Calculated properties

With r2SCAN+SOC, we obtain for RhPtGe in F-43m a mean atomic volume of 16 A^3/atom.
Calculations on Sc2TaCo3 in P4/mmm with r2SCAN yield a bulk modulus K of 133 GPa.
Calculations on Fe substituting for Ni (site 3 of 4) in Sc2Ni9Ga in P4/mmm (1 in 36) with r2SCAN+rVV10 yield a density of states within about 0.4 eV of the Fermi energy of 0.597 states/eV per atom, a spin polarisation in the vicinity of the Fermi level of -54.55 %, a net spin magnetization integrated over the cell of 10.68 Bohr magnetons and a largest atomic spin magnetic moment of 3.024 Bohr magnetons.
Calculations on LiMgInO3 in Imm2 with r2SCAN yield a cell length a of 3.098 Å, a lattice constant b of 4.265 Å and a unit-cell edge length c of 9.286 Å.
With LDA, we obtain for Hg replacing In (site 1 of 2) in Ti2In5 in P4/mbm (1-in-20 replacement) a density of states within about 0.4 eV of the Fermi energy of 0.715 states/eV per atom.
With PBEsol, we obtain for Ti6Ir5 in Cmmm a density of states within about 0.4 eV of the Fermi energy of 0.856 states/eV per atom.
Calculations on VAl4O7 in Cmcm with PBEsol+DMFT yield a maximum long-time d-shell magnetic moment in the paramagnetic phase of 2.955 Bohr magnetons and a largest equal-time local magnetic moment of any d shell of 3.010 Bohr magnetons.
With r2SCAN, we obtain for a neutral vacancy on the Sb sublattice (site 1 of 2) in Mn4SnSb3 in P-6m2 (32 atoms per supercell) a density of states within about 0.4 eV of the Fermi energy of 0.447 states/eV per atom, a spin polarisation in the vicinity of the Fermi level of -5.41 %, a net spin magnetization integrated over the cell of 59.61 Bohr magnetons and a largest atomic spin magnetic moment of 4.090 Bohr magnetons.
Calculations on I substituting for Se in Hg4S2SeTe in Pmm2 (1 in 4) with r2SCAN yield a substitution energy of 0.1 eV.
With r2SCAN, we obtain for the (110) face of Hf2MoRu in P4/mmm (11.4 Å thick) a work function Φ of 4.3 eV.
With r2SCAN, we obtain for the (10-10) face of MgPt2Ga in P6_3/mmc (11.0 Å thick) a calculated band-gap energy of 0.0 eV.
Calculations on AuAsS4 in P-1 with r2SCAN+D3(BJ) yield a cell length a of 5.782 Å, a lattice constant b of 7.122 Å and a unit-cell edge length c of 8.027 Å.
Calculations on the neutral Sb self-interstitial in ordered Ga0.375Al0.625Sb in R3m (48-atom supercell, referenced to the pure elements) with PET-MAD-S 1.6 (machine-learned potential) yield a defect formation energy of 3.6 eV.
With PBEsol, we obtain for the (110) surface of Nb3CN2 in P21 (8.8 Å film) a density of states within about 0.2 eV of the Fermi energy of 0.534 states/eV per atom.
Calculations on a neutral vacancy on the Ga sublattice in Ga2Te3 in Cm (35-atom cell, Te-rich growth conditions) with PBEsol yield a defect formation energy of 0.7 eV.
Calculations on the (11-20) surface of HfSi2 in P6222 (10.6 Å film) with r2SCAN yield an average nearest-neighbor distance of 2.573 Å, a film thickness (nucleus to nucleus) of 9.765 Å and a smallest interatomic separation of 2.437 Å.